First-principles data

r²SCAN molecular dynamics predicts that one impact of a neutral 5 eV F atom on single-layer MoS2 (incidence 0° from the normal, target 0.1 Å from the outermost Mo, straight path 1.77 Å and 1.80 Å from two S atoms at the top, T_slab = 0 K, depth counted down from the host's highest atom, negative above) (remark: one trajectory, not a mean) has a projectile depth d(t = 1.2 fs) of -2.76 Å, a projectile depth d(t = 9.6 fs) of -2.13 Å, a projectile depth d(t = 18.1 fs) of -1.50 Å, a projectile depth d(t = 27.3 fs) of -0.88 Å, a projectile depth d(t = 48.3 fs) of -0.28 Å and a projectile depth d(t = 81 fs) of -0.75 Å. PBEsol on rescaled r²SCAN geometries gives the Zn-F pair (Zn on Cu's site and F on Cu's site) in Cu in Fm-3m (108-site supercell, 2.35 Å apart, on lattice sites 2.53 Å apart, sharing 3 host neighbours) (remark: the same calculation in r2SCAN missed its lab check on indium's pairs in Cu and Ag) a binding energy of the complex (positive if association is favoured) of 0.099 eV.